- AuMgGe (space group F-43m, #216): r2SCAN ratio of the second-greatest to the greatest of the three principal plasma energies 1
- KCu4S3 (space group P4/mmm): r2SCAN+rVV10 ratio of the second-greatest to the greatest of the three principal plasma energies 1
- Zr19Al5N24 (space group P3m1, #156): r2SCAN ratio of the second-greatest to the greatest of the three principal plasma energies 1
- PdMgSb (space group P63mc, #186): r2SCAN ratio of the second-greatest to the greatest of the three principal plasma energies 1, redness a* less yellowness b* 41
- chalcopyrite cadmium tin arsenide: r2SCAN+rVV10 (remark: only rough, in a semimetal) ratio of the second-greatest to the greatest of the three principal plasma energies 0.79
- PtBaSb (space group P-6m2, #187): r2SCAN+rVV10 ratio of the second-greatest to the greatest of the three principal plasma energies 1
- Ba4Ge (space group Pm-3m, #221): r2SCAN ratio of the second-greatest to the greatest of the three principal plasma energies 1
- α-sodium iridate: r2SCAN (remark: only rough, in a semimetal) ratio of the second-greatest to the greatest of the three principal plasma energies 0.94
- IrMgSb (space group F-43m, #216): r2SCAN ratio of the second-greatest to the greatest of the three principal plasma energies 1, mean ε2 of the transitions between bands from 800 to 2500 nm 16.0, mean absorption of a small sphere in water from 700 to 1350 nm 6.8 μm² per μm³, mean absorption of a small sphere in water from 400 to 700 nm 30.3 μm² per μm³
- LiNb2O5 (space group Cmcm): r2SCAN ratio of the second-greatest to the greatest of the three principal plasma energies 0.23, mean ε2 of the transitions between bands from 800 to 2500 nm 9.3, mean absorption of a small sphere in water from 700 to 1350 nm 25.0 μm² per μm³, mean absorption of a small sphere in water from 400 to 700 nm 4.6 μm² per μm³
- Ni3PS4 (space group C2, #5), wavelength: 633, thickness: 200: r2SCAN (remark: only rough, in a semimetal) ratio of the second-greatest to the greatest of the three principal plasma energies 0.88
- Na7InS3 (space group I4/mmm): r2SCAN+rVV10 ratio of the second-greatest to the greatest of the three principal plasma energies 1
- CuSrGe (space group P-6m2, #187): r2SCAN ratio of the second-greatest to the greatest of the three principal plasma energies 1
- Li2HgZn (space group F-43m): r2SCAN+rVV10 ratio of the second-greatest to the greatest of the three principal plasma energies 1
- CuBaSi (space group P63/mmc, #194): r2SCAN ratio of the second-greatest to the greatest of the three principal plasma energies 1
- Li6NiZn2Si3 (space group Cc): r2SCAN ratio of the second-greatest to the greatest of the three principal plasma energies 0.96
- YCBr (space group C2/m, #12): r2SCAN+rVV10 ratio of the second-greatest to the greatest of the three principal plasma energies 0.75
- Mg2Sb (space group F-43m, #216): r2SCAN ratio of the second-greatest to the greatest of the three principal plasma energies 1
- Sn2Ba (space group P-3m1, #164): r2SCAN+rVV10 (remark: only rough, in a semimetal) ratio of the second-greatest to the greatest of the three principal plasma energies 1
- TlSe-type indium monotelluride: r2SCAN+rVV10 (remark: only rough, in a semimetal) ratio of the second-greatest to the greatest of the three principal plasma energies 1
- MgCa2N (space group R-3m, #166): r2SCAN+rVV10 ratio of the second-greatest to the greatest of the three principal plasma energies 1
- AcTeSe (space group P4/nmm, #129): r2SCAN+rVV10 ratio of the second-greatest to the greatest of the three principal plasma energies 1
- InZrS2 (space group P-3m1): r2SCAN ratio of the second-greatest to the greatest of the three principal plasma energies 1, mean ε2 of the transitions between bands from 800 to 2500 nm 12.3, mean absorption of a small sphere in water from 700 to 1350 nm 12.9 μm² per μm³, mean absorption of a small sphere in water from 400 to 700 nm 15.1 μm² per μm³
- ordered Sr0.5Ca0.5NbO3 (space group Pmn21, #31): r2SCAN ratio of the second-greatest to the greatest of the three principal plasma energies 0.96, mean ε2 of the transitions between bands from 800 to 2500 nm 1.5, mean absorption of a small sphere in water from 700 to 1350 nm 46.4 μm² per μm³, mean absorption of a small sphere in water from 400 to 700 nm 9.5 μm² per μm³